* wurtzite AlN (space group #186), (B_Al + Zr_Al) complex, charge -1, spin 1, about Cs symmetry, nucleus: N with 3 Al at 1.83 to 1.85 Å and 1 Zr at 2.40 Å, 2.4 Å from the atom with the most spin: DD-PBE0 on HSE06 geometries (remark: sensitive to the k-mesh) ¹⁴N Fermi contact hyperfine constant 3.10 MHz, axial part b of the ¹⁴N hyperfine interaction (A∥ = a_iso + 2b) -0.83 MHz, ¹⁴N quadrupole coupling constant e²qQ/h 0.18 MHz, spin density integrated over the atom's Voronoi cell 0.101 electrons
* wurtzite GaN (space group #186), (As_N + H_i) complex, charge 0, spin 1/2, about Cs symmetry, nucleus: N with 4 Ga at 1.94 to 1.95 Å, 4.82 Å from the atom with the most spin, mean of 2 alike: r2SCAN on HSE06 geometries (remark: this charge is never the stable one; in a test radical the isotropic part was over 25% off the all-electron value) ¹⁴N Fermi contact hyperfine constant 4.41 MHz, axial part b of the ¹⁴N hyperfine interaction (A∥ = a_iso + 2b) 0.21 MHz